According to LDA, MoAsBr (R3m) has an elastic constant C13 of 25.36 GPa, an elastic constant C33 of 67.77 GPa, an elastic constant C44 of 24.87 GPa and a Poisson's ratio (Hill average) of 0.228. According to PBE, Fe2CdSr3O6 (C2/m, No. 12) (-1.6% biaxial strain in the (100) plane) has a volume of 14.3 Å³ per atom.